First-principles data

Calculations on a surface W atom (bonded to H and 10 W, and to C of the adsorbate; level with the adsorbate-free surface's top heavy atom) beside reacted Ta(NMe2)5 (split into C8H24N4Ta (on W) and C2H6N (on W)) on pristine W(110) (coverage = 0.88/nm2) with r2SCAN on r2SCAN+rVV10 geometries (remark: other products may be lower) yield a Bader charge of W (ground state) of 0.05 e and a Bader charge of W (with the core hole, counting its charge) of -0.53 e.